{"formula": "Cl-covered Ge(001)-2×1", "case": "neutral B atom on Ge's site, in-plane supercell area 1.28 nm²", "xc": "HSE06-D3(BJ)//r2SCAN+rVV10", "remark": "r2SCAN+rVV10 missed its lab check", "E_seg, 9th → 1st (outermost) layer (negative if favorable) [eV]": -0.02, "segregation energy from the ninth to the second atomic layer, negative if favourable [eV]": -0.01, "segregation energy from layer 9 to layer 3 (between dimer rows), negative if favorable [eV]": 0.25, "segregation energy from the ninth to the third atomic layer (under a dimer row), negative if favourable [eV]": -0.03, "energy of the atom in the fourth layer between the dimer rows relative to the ninth layer [eV]": 0.19, "ΔE(9→4) under a dimer row, negative when favorable [eV]": -0.13}
{"formula": "adsorbate-free Si(001)-(2×1) strained biaxially by −1.5% in the surface plane", "case": "neutral Ge atom on Si's site, in-plane supercell area 2.29 nm²", "xc": "r2SCAN+rVV10", "remark": "this method missed its lab check", "E_seg, 9th → 1st (outermost) layer (negative if favorable) [eV]": -0.36, "segregation energy from the ninth to the second atomic layer, negative if favourable [eV]": -0.01, "segregation energy from layer 9 to layer 3 (between dimer rows), negative if favorable [eV]": -0.04, "segregation energy from the ninth to the third atomic layer (under a dimer row), negative if favourable [eV]": 0.03, "energy of the atom in the fourth layer between the dimer rows relative to the ninth layer [eV]": -0.04, "ΔE(9→4) under a dimer row, negative when favorable [eV]": 0.02}
{"formula": "Cl-covered Si(001)-2×1", "case": "neutral Ga atom on Si's site, 2.36 nm² cell", "xc": "rev-vdW-DF2//r2SCAN+rVV10", "remark": "r2SCAN+rVV10 missed its lab check", "E_seg, 9th → 1st (outermost) layer (negative if favorable) [eV]": -0.10, "segregation energy from the ninth to the second atomic layer, negative if favourable [eV]": 0.00, "segregation energy from layer 9 to layer 3 (between dimer rows), negative if favorable [eV]": -0.15, "segregation energy from the ninth to the third atomic layer (under a dimer row), negative if favourable [eV]": 0.10, "energy of the atom in the fourth layer between the dimer rows relative to the ninth layer [eV]": -0.10, "ΔE(9→4) under a dimer row, negative when favorable [eV]": 0.09}
{"formula": "clean (001) surface of silicon with 2×1 periodicity", "case": "neutral Bi atom on Si's site, in-plane supercell area 2.36 nm²", "xc": "rev-vdW-DF2//r2SCAN+rVV10", "remark": "r2SCAN+rVV10 missed its lab check", "E_seg, 9th → 1st (outermost) layer (negative if favorable) [eV]": -2.12, "segregation energy from the ninth to the second atomic layer, negative if favourable [eV]": -0.66, "segregation energy from layer 9 to layer 3 (between dimer rows), negative if favorable [eV]": -0.47, "segregation energy from the ninth to the third atomic layer (under a dimer row), negative if favourable [eV]": -0.22, "energy of the atom in the fourth layer between the dimer rows relative to the ninth layer [eV]": -0.41, "ΔE(9→4) under a dimer row, negative when favorable [eV]": -0.23}
{"formula": "clean Si(001)-2×1, strained by −1.5% in its plane", "case": "neutral In atom on Si's site, 2.29 nm² cell", "xc": "RPBE//r2SCAN+rVV10", "remark": "r2SCAN+rVV10 missed its lab check; may include the trapping of the dopant's carrier", "E_seg, 9th → 1st (outermost) layer (negative if favorable) [eV]": -1.38, "segregation energy from the ninth to the second atomic layer, negative if favourable [eV]": -0.84, "segregation energy from layer 9 to layer 3 (between dimer rows), negative if favorable [eV]": -0.57, "segregation energy from the ninth to the third atomic layer (under a dimer row), negative if favourable [eV]": -0.78, "energy of the atom in the fourth layer between the dimer rows relative to the ninth layer [eV]": -0.37, "energy change on moving the atom from the ninth to the sixth layer [eV]": -0.06}
{"formula": "Cl-covered Ge(001)-2×1", "case": "neutral In atom on Ge's site, 1.28 nm² cell", "xc": "HSE06-D3(BJ)//r2SCAN+rVV10", "remark": "r2SCAN+rVV10 missed its lab check", "E_seg, 9th → 1st (outermost) layer (negative if favorable) [eV]": -0.53, "segregation energy from the ninth to the second atomic layer, negative if favourable [eV]": -0.06, "segregation energy from layer 9 to layer 3 (between dimer rows), negative if favorable [eV]": -0.32, "segregation energy from the ninth to the third atomic layer (under a dimer row), negative if favourable [eV]": 0.21, "energy of the atom in the fourth layer between the dimer rows relative to the ninth layer [eV]": -0.18, "ΔE(9→4) under a dimer row, negative when favorable [eV]": 0.19}
{"formula": "clean GaAs(001)-c(4×4)α", "case": "neutral Zn atom on Ga's site, 1.28 nm² cell", "xc": "RPBE//r2SCAN+rVV10", "remark": "r2SCAN+rVV10 missed its lab check; may include the trapping of the dopant's carrier", "E_seg, 9th → 1st (outermost) layer (negative if favorable) [eV]": -0.48, "segregation energy from the ninth atomic layer to the third atomic layer (negative if favourable) [eV]": 0.07, "segregation energy from the ninth atomic layer to the fifth atomic layer (negative if favourable) [eV]": -0.04, "segregation energy from the ninth atomic layer to the seventh atomic layer (negative if favourable) [eV]": -0.02}
{"formula": "H-covered Si(001)-2×1", "case": "neutral C atom on Si's site, in-plane supercell area 2.36 nm²", "xc": "HSE06-D3(BJ)//r2SCAN+rVV10", "remark": "r2SCAN+rVV10 missed its lab check", "E_seg, 9th → 1st (outermost) layer (negative if favorable) [eV]": -1.01, "segregation energy from the ninth to the second atomic layer, negative if favourable [eV]": -0.51, "segregation energy from layer 9 to layer 3 (between dimer rows), negative if favorable [eV]": 0.44, "segregation energy from the ninth to the third atomic layer (under a dimer row), negative if favourable [eV]": -0.62, "energy of the atom in the fourth layer between the dimer rows relative to the ninth layer [eV]": 0.29, "ΔE(9→4) under a dimer row, negative when favorable [eV]": -0.46}